First-principles data

rev-vdW-DF2 predicts that Ta substituting for one Mo atom at a depth of 2.5 Å in Mo(111) (remark: this method missed its lab check on pure metals) has an energy to replace one molybdenum atom with tantalum using the elemental solids as reservoirs of -0.31 eV and an E_segr from a like site at 5.2 Å depth to this site (negative if exothermic) of 0.05 eV. PBEsol ΔSCF on r²SCAN+rVV10 geometries gives an F atom (bonded to Sn, and to 2 Cu of the surface) of intact adsorbed SnF4 on adsorbate-free Cu (111) facet (areal coverage of 1.14 per square nanometer) (remark: not checked against measurements; partly dissociated, with a bond stretched by over 18%) a ΔBE(F 1s) vs. F bonded to Sn in SnF4(g) (adsorbate-free surface work function Φ added) of -4.35 eV. HSE06 hybrid DFT predicts that carbon replacing oxygen paired with hydrogen in an interstitial position in β-gallia (O site, CN = 3 (Ga), d_avg = 1.91 Å, M = 0 μB (q = +3), 1 μB (q = +2), metastable at q = +3) (remark: it has rearranged away from the named sites; one charge is never the lowest (negative U)) has a (2+/3+) thermodynamic transition level above the valence band edge of 1.96 eV and a (2+/3+) thermodynamic transition level below the conduction band edge of 2.25 eV. HSEsol gives antimony replacing tin paired with zinc replacing tin in rutile stannic oxide (space group P42/mnm) (most stable configuration of each charge state) (remark: not checked against measurements) a V_rel (q = +1, E_F = VBM) of -0.9 Å^3 and a defect relaxation volume in charge state +1 at E_F = E_CBM of 7.7 Å^3. HSE06 ΔSCF on r²SCAN geometries gives arsenic on the boron site paired with beryllium replacing boron in cubic boron arsenide (space group F-43m) (charge +1, atom: Be with 4 As at 2.12 to 2.13 Å, part of the defect) (remark: such values missed their lab check, which had only other elements; one k-point can split like atoms by about 0.3 eV) a Be 1s core-level binding energy shift relative to substitutional Be on the B site in charge state -1 of 0.93 eV. DFT (PBEsol) gives the band of the rock of CH3 bonded to C (mixed with the rock of CH3 bonded to N; C-C stretch of CH3 bonded to C; the higher in wavenumber of 2 such; 4 modes per cell) at the reacting site after the step O-H* + Hf(NEtMe)4 → O-Hf(NEtMe)3* + HNEtMe on (OH + H)/Ge(100)-(2×1) with one pair on every dimer and all pairs oriented alike along the row (in-plane cell area of 1.3 nm²) (remark: not checked against measurements; the product may have lower forms) a surface-normal component of the infrared intensity per cell of 6.2 km/mol. PBEsol ΔSCF on r²SCAN+rVV10 geometries gives a Si atom (in F2Si; bonded to 2 F, and to C and Si of the surface) of reacted SiF2 (turned into CH3F2Si (with CH3 from the slab, on Si)) on α-cristobalite SiO2(101) with 2.4 OSiMe3 and 2.4 OH per nm² (coverage 0.61 per nm²) (remark: not checked against measurements; one of several forms of this termination; other products may be lower) a shift in Si 2p3/2 core ionisation energy relative to silicon attached to 2 F in SiF2 gas of -3.35 eV. B2GP-PLYP-D3(BJ)//ωB97X-D3(BJ) gives gaseous TeH(OtBu) (name: (tert-butoxo)hydridotellurium) (remark: not checked against measurements; the ion is at best metastable) an adiabatic IE of 7.86 eV. ωB97M-V/SMD//B3LYP-D4 gives Si-H bond cleavage in SiH2(GeH3)-H, a SiGe cluster model, by aqueous acid hydrolysis with H3O⁺ (extra explicit H2O: 3, etchant: 1 mol/L, pathway: direct, no adduct) (remark: this method missed its lab check; probably too high, as the hydronium must stay beside the bond) a ΔG‡ at 25 °C (maximum rise in G from the reactants or any prior minimum) of 132.7 kJ/mol, a log10 of the reaction rate per bond in 1/s from the Eyring equation at 25 °C with 1 M etchant of -10.5 and a log k_2 (Eyring, per bond, k_2 in M⁻¹ s⁻¹, 25 °C, infinite dilution) of -10.5. HSE06 hybrid DFT predicts that ruthenium replacing gallium in zinc blende gallium(III) phosphide (charge -1, spin 1, about C3v symmetry, nucleus: P with 1 Ru at 2.30 Å and 3 Ga at 2.33 to 2.37 Å, 2.3 Å from the atom with the most spin, mean of 3 alike) (remark: the ground state is unsure) has a net unpaired spin inside the atomic Voronoi polyhedron of 0.115 electrons, a site-projected net spin of s character (PAW sphere) of 0.005 electrons, an integrated p spin density inside the atomic PAW sphere of 0.023 electrons and an atomic d spin population ρ_d (PAW sphere) of 0.012 electrons. r²SCAN + T-matrix predicts that Ge on Mg's site in MgO (space group Fm-3m) (neutral) (remark: not checked against measurements) has a lowest-lying phonon scattering resonance frequency, phase-shift derived, sharp or broad of 4.4 THz. harmonic transition-state theory on RPBE//rev-vdW-DF2 gives the SiH3CH3* → CH3* + SiH3* step on Si-terminated C54 TiSi2(111) at an Ti pre-coverage of 17.6 nm⁻² (in-plane cell area 1.36 nm²) (remark: the program warned about an electronic state; an adsorbed state may be short-lived; it may split as it lands; the barrier may be far too high, as the path may not begin at the reactant's lowest pose; the path may rise further; only an estimate, as no saddle converged; further bonds break past the saddle) a log10 of the rate constant of the forward reaction in s⁻¹ at 200 °C of -2.3, a log10 of the rate constant of the forward reaction in s⁻¹ at 300 °C of 0.6 and a log10 of the rate constant of the forward reaction in s⁻¹ at 400 °C of 2.6. r²SCAN+rVV10 gives the ligand transfer F* + Al(CH3)3 → CH3* + AlF(CH3)2, which hands CH3 to a top Hf atom (originally bonded to 6 F; already with 2 CH3 in place of as many F) on HfF4 (100) surface (surface area of 1.52 nm² per cell) (remark: this method missed its lab check on barriers; a higher saddle may lie on the way; a lower path may exist; the barrier may be largely the molecule's release from another site; the ligand ends on another atom; the product has a lower form; the saddle covers only part of the step; the saddle may be that of another motion) an overall barrier height with desorption, max(E_j − E_i) for state j after state i of 2.78 eV. ωB97M-V//r²SCAN+rVV10 gives the reaction OH* → O* + H* (decomposition of an adsorbed fragment; the group's H moves to a surface N atom that is three or more bonds from its site, and its O atom bonds to a surface In atom that is two bonds from its site) at two bonded surface atoms (In-OH and N-H) on otherwise clean InN(11-20) surface (A = 1.40 nm² per surface cell) (remark: r2SCAN+rVV10 missed its lab check on barriers; the reference surface relaxed to a lower form) an activation energy of 0.98 eV and a reverse barrier height E_b,rev of 0.33 eV. r2SCAN meta-GGA gives a C dangling bond (backed by three C, a C on a Si site of the top layer) with added NH2 near the interface of SiO2 on the polar faces of 4H-SiC (model 4) (1.1 Å into the 4H-SiC from its (0001) silicon-face interface with SiO2 (interface 1)) (remark: one site in one model; the site was built around H, so may be tight; a lower structure may be missing; its depth differs with its charge; not checked against measurements) a passivation reaction energy (negative if exothermic) exchanging atoms with N2 molecules and H2 molecules (Fermi level at mid-gap of 4H-SiC) of -1.74 eV and a passivation energy ΔE_pass with NH3 as precursor and 1/2 H2 as by-product (negative = exothermic), E_F at midgap of 4H-SiC of -0.75 eV. RPBE//rev-vdW-DF2 predicts that the reaction CN* → C* + N* on Al/Co-terminated CoAl(110) precovered with 3.3 I per nm² (in-plane cell area 0.91 nm²) has a forward barrier E_a,fwd, referenced to the adsorbed reactant of 2.63 eV, a reverse E_a relative to isolated adsorbed products of 1.94 eV and a ΔE_TS relative to the clean surface (gas-phase reference for both) of 0.25 eV. r2SCAN meta-GGA predicts that niobium replacing hafnium paired with strontium replacing hafnium in monoclinic hafnium dioxide (most stable configuration of each charge state) (remark: the supercell may bias an open shell's anisotropy; not checked against measurements) has a P_min (q = -2, E_F at VBM), lowest principal value of the elastic dipole tensor P_ij (P > 0 for expansion) of 10.0 eV, a middle eigenvalue of the elastic dipole tensor, charge state -2, E_F at the valence band maximum (positive for lattice expansion) of 15.8 eV and a highest elastic dipole principal value for the defect with charge -2, Fermi level at the top of the valence band (expansion positive) of 24.1 eV. RPBE//rev-vdW-DF2 gives the reaction Al(CH3)2ClI* → Al(CH3)ClI* + CH3* on Al-terminated D0₂₃-ZrAl3(110) (remark: this method puts whole depositions too far uphill) a ΔE of reaction with adsorbates at infinite separation of -0.27 eV. RPBE predicts that Th grain-boundary diffusion in fcc Ir along the Σ5 (310)[001] symmetric tilt boundary (remark: the same calculation in r2SCAN missed its lab check) has a diffusion barrier of the Th_IrV_Ir pair along [001] of 3.12 eV, a diffusion barrier of the Th_IrV_Ir pair along [1-30] of 2.90 eV, an energy barrier for Th interstitial or interstitialcy migration along [001] of 3.08 eV and an energy barrier for Th interstitial or interstitialcy migration along [1-30] of 3.32 eV. r²SCAN+rVV10 on rescaled r²SCAN geometries gives one C atom captured by the Si monovacancy in TaSi2 (tantalum disilicide) (space group P6222) (C adjacent to 5 Si and 5 Ta, including the cost of creating the vacancy, diamond as C source, elemental reservoir for the removed Si) (remark: not checked against measurements) a dissolution energy neglecting zero-point vibrations of 3.45 eV. r²SCAN+rVV10 gives a surface Zr atom (bonded to 6 O, and to S of the adsorbate; 1.6 Å below the adsorbate-free surface's top heavy atom) beside intact adsorbed H2S on hydroxylated (-111) surface of monoclinic ZrO2 with 4.5 bridging OH groups per nm² (areal coverage of 0.75 per square nanometer) (remark: at best metastable, as a reacted form is lower) a shortest Zr-O bond distance of 2.02 angstrom, a max. Zr-O bond distance of 2.33 angstrom and a Zr–S bond length to the adsorbate of 2.93 angstrom. rev-vdW-DF2 gives the reaction SiCl4* → SiCl3* + Cl* on Si-terminated tetragonal WSi2(112) precovered with 4.8 Cl per nm² (1.24 nm² cell) (remark: not checked against measurements; the surface itself rearranges; the layer rearranges into a higher form than its reference, and a lower one may exist) a ΔE of reaction with adsorbates at infinite separation of -0.11 eV. transition-state theory with Eckart tunneling on PW6B95-D3(BJ)//ωB97X-D3(BJ) gives Al(CH3CH(CH3)O)(CH3)2(g) + CH3CH2OH(g) → Al(CH3CH(CH3)O)(CH3CH2O)(CH3)(g) + CH4(g) (remark: the same calculation in ωB97M-V missed its lab check on rates; overstated, as the saddle lies below the reactants) a log₁₀[k_∞(100 °C)/(cm³ molec⁻¹ s⁻¹)] of -14.1, a log₁₀[k_∞(200 °C)/(cm³ molec⁻¹ s⁻¹)] of -14.5, a log₁₀[k_∞(300 °C)/(cm³ molec⁻¹ s⁻¹)] of -14.8 and a log₁₀[k_∞(400 °C)/(cm³ molec⁻¹ s⁻¹)] of -14.9. HSE06 hybrid DFT predicts that C on O's site next to La on Al's site in α-Al2O3 (space group R-3c) (charge -1, spin 1/2, about C1 symmetry, nucleus: O with 4 Al at 1.85 to 1.95 Å, 2.67 Å from the atom with the most spin) has a ¹⁷O A_iso of -20.6 MHz, a ¹⁷O anisotropic HFCC A_aniso (A∥ = A_iso + 2A_aniso) of -3.61 MHz, a C_Q(¹⁷O) of 2.09 MHz, a quadrupole asymmetry parameter of 0.53, a net unpaired spin inside the atomic Voronoi polyhedron of 0.025 electrons and a site-projected net spin of s character (PAW sphere) of 0.002 electrons. LAK on r²SCAN geometries gives an O atom (bonded to 3 In and 1 Ga at 2.04 to 2.25 Å) in amorphous InGaO_x (In/Ga = 2/1) (quenched sample no. 3, free of defects) (remark: such values missed their lab check; a learned potential made the glass; the sign means little, as η is near 1) a ¹⁷O C_Q of 1.92 MHz. r²SCAN with half a core hole predicts that the mean spectrum of 8 random O atoms in In2O3 in the amorphous state (quenched structure 7, no defects, broadening of 1 eV, energy axis shifted so the ZnO peak matches experiment) (remark: such values missed their lab check; a learned potential made the glass) has an oxygen K-edge XAS onset (0.25 Mb cross-section threshold) of 531.32 eV, a spectral centroid E_c of the oxygen K-edge absorption in the range 528 to 548 eV of 538.33 eV, a X-ray absorption peak energy E_p (O K edge, 1st of 2 peaks) of 533.5 eV and an O K-edge XAS peak position (peak 2 of 2) of 538.1 eV. r²SCAN+rVV10 predicts that the etch step ClF3(g) → ClF2 (near the surface, with no covalent bond to it) + F (on 3 Mo), where the ClF2 is held as an anion (ClF3 breaking its Cl-F bond) on MoS2 monolayer in which one upper S atom in 16 is vacant (simulation cell of 1.40 nm²) has a ZPE correction to E_ads (before reaction) of 0 eV and a vibrational zero-point correction to the product energy with respect to the infinitely separated reactants of 0.00 eV. LAK on r²SCAN geometries gives an O atom (bonded to 1 Ga and 2 Zn; 2.86 Å from the defect) at an O vacancy holding one H (charge +1; as H on metal; the missing O was bonded to 3 Ga; nearest metals Ga at 1.6 Å, Ga at 2.7 Å, Ga at 3.2 Å, Ga at 3.4 Å and Zn at 3.4 Å) in amorphous Ga-Zn oxide (Ga:Zn = 2:1) (remark: such values missed their lab check; a learned potential made the glass; the sign means little, as η is near 1) a ¹⁷O C_Q of 4.59 MHz. r2SCAN meta-GGA predicts that hydrogen on the nitrogen sublattice at a threading screw dislocation with b = [0001] in AlN (aluminum nitride) (space group P63mc) ([0001] Burgers vector, [0001] line, energetically preferred core among those found, defect–defect distance along the line 10.0 Å) has a distance between H and its closest neighboring atom at the core, charge 0 of 1.71 angstrom, a Löwdin atomic charge of H at the dislocation core (defect charge state 0) of -0.20 e, a distance of the lowest-energy site from the dislocation core centre, charge state 0 of 1.4 angstrom and an excess Voronoi volume of its most stable site in the clean dislocation core, for charge state 0 of 4.0 %. HSE06 hybrid DFT predicts that an O vacancy in amorphous In-La oxide (In:La = 5:1) (mean over 6 sites with 3 In + 1 La around the O site, Fermi level at the conduction band minimum, against ½O2) (remark: a learned potential made the glass; not checked against measurements; some of its traps are shallow in r2SCAN, and may ionise in a larger cell; at some sites another trap is over 1 eV lower) has an E_f (q = 0) of 3.79 eV. r²SCAN+rVV10 predicts that one Ca atom on substrate-free monolayer 1H-WSe2 with a W-centred vacancy complex that includes all six Se neighbours, three from each face (at the highest point of the minimum-energy path through the sheet) has a normal distance to the central plane of the 2D layer of 0.00 angstrom, a q_Bader(Ca) of 1.40 e, a Ca magnetic moment (Hirshfeld) of 0.00 Bohr magnetons, a net magnetic moment (spin) of 0.0 Bohr magnetons, a minimum Ca–W distance of 3.25 angstrom and an energy penalty for distorting the sheet of 0.18 eV. r²SCAN-D4/SMD//B3LYP-D4 predicts that the aqueous cleavage of the Ge-Si bond of Ge(OH)-Si at a corner of a ten-atom cage cut from silicon and capped with H, as on a (111) face, with Si elsewhere (a cluster model of SiGe) by OH⁻ (3 further explicit waters, etchant at 1 mol/L, an alternative to the lowest path found, associative path) (remark: this method missed its lab check; ωB97M-V's barriers for Ge and SiGe are far above those from measured etch rates) has a ΔG‡ at 25 °C (maximum rise in G from the reactants or any prior minimum) of 86.5 kJ/mol.